First-principles data

Within DFT (PBEsol), Co2Fe4SiGe in P-4m2 (strained +4.5% in shear between [001] and [100]) is found to have a magnetic moment per atom of 1.23 μB per atom.